DFT results

Q: What does B3LYP-D4/C-PCM give for the second intermediate in the aqueous cleavage of the Ge-Ge bond of GeH(OH)2-GeH3 (a cluster model of germanium) by OH⁻ with N(CH3)4⁺ (3 further explicit waters, etchant at 1 mol/L, its parts already together, associative path; at this point: with the bond broken and a new group on the center)?
A: The Ge–Ge_LG distance (LG: leaving group) is 4.113 Å.

Task: estimate the B3LYP-D4/C-PCM result for the second transition state in the aqueous cleavage of the Ge-Ge bond of Ge(OGeH3)(GeH3)2-GeH3 (a cluster model of germanium under its native oxide) by OH⁻ (3 further explicit waters, etchant at 1 mol/L, direct path with no adduct; at this point: H transfer).
Answer: Ge–Ge_LG distance (LG: leaving group) 4.151 Å and imaginary frequency magnitude 1376 cm-1

Q: What does B3LYP-D4/C-PCM give for the second transition state in the aqueous cleavage of the Ge-Ge bond of GeH(OH)2-GeH3 (a cluster model of germanium) by water (helped by NH3) (3 further explicit waters, etchant at 1 mol/L, associative path; at this point: Ge-Ge breaks)?
A: The Ge–Ge_LG distance (LG: leaving group) is 3.385 Å and the imaginary frequency magnitude is 56 cm-1.

Q: What does B3LYP-D4/C-PCM give for the intermediate in the aqueous cleavage of the Ge-Ge bond of GeH2(GeH3)-GeH3 (a cluster model of germanium) by HF2⁻ (6 further explicit waters, etchant at 1 mol/L, direct path with no adduct; at this point: with the bond broken and a new group on the center)?
A: The Ge–Ge_LG distance (LG: leaving group) is 3.677 Å, the germanium–fluorine distance in the new bond is 1.906 Å and the new bond–leaving group bond angle is 172 degrees.

Q: What does B3LYP-D4/C-PCM give for the first intermediate in the aqueous cleavage of the Ge-Ge bond of GeH2(OH)-GeH3 (a cluster model of germanium) by OH⁻ with N(CH3)4⁺ (3 further explicit waters, etchant at 1 mol/L, its parts already together, associative path; at this point: adduct)?
A: The Ge–Ge_LG distance (LG: leaving group) is 2.438 Å.

Q: What does B3LYP-D4/C-PCM give for the third transition state in the aqueous cleavage of the Ge-Ge bond of Ge(GeH3)(OH)F-GeH3 (a cluster model of germanium) by HF (3 further explicit waters, etchant at 1 mol/L, associative path; at this point: H transfer)?
A: The Ge–Ge_LG distance (LG: leaving group) is 4.314 Å and the imaginary frequency magnitude is 720 cm-1.

Q: What does B3LYP-D4/C-PCM give for the second transition state in the aqueous oxidation of the Ge-Ge bond of GeH2(OH)-GeH3 (a cluster model of germanium) by H2O2 with HCl (3 further explicit waters, etchant at 1 mol/L, its parts already together, multistep oxidation; at this point: H transfer)?
A: The Ge–Ge_LG distance (LG: leaving group) is 2.438 Å and the imaginary frequency magnitude is 450 cm-1.

Task: estimate the B3LYP-D4/C-PCM result for the fourth transition state in the aqueous cleavage of the Ge-Ge bond of Ge(OH)-Ge at a corner of a ten-atom cage cut from germanium and capped with H, as on a (111) face (a cluster model of germanium) by water (3 further explicit waters, in pure water, associative path; at this point: H transfer).
Answer: Ge–Ge_LG distance (LG: leaving group) 4.053 Å and imaginary frequency magnitude 971 cm-1

Task: estimate the B3LYP-D4/C-PCM result for the intermediate in the aqueous oxidation of the Ge-Ge bond of Ge(OGeH3)2(GeH3)-GeH3 (a cluster model of germanium under its native oxide) by H2O2 (3 further explicit waters, etchant at 1 mol/L, multistep oxidation; at this point: adduct).
Answer: Ge–Ge_LG distance (LG: leaving group) 2.461 Å